When the band of the O-H stretch of weakly hydrogen-bonded OH bonded to two Zn (one mode per cell) at the reacting site after the step O-H* + HfCl4 → O-HfCl3* + HCl on a-InGaZnO₄ with 6.9 surface OH sites per nm² (in-plane cell area of 1.2 nm²) is calculated with r2SCAN+rVV10 (remark: such values missed their lab check in r2SCAN+rVV10; one small patch, and a learned potential made the glass; the product may have lower forms; rough for a hydrogen-bonded group), the anharmonic wavenumber estimated from a Morse potential is 3518 cm-1.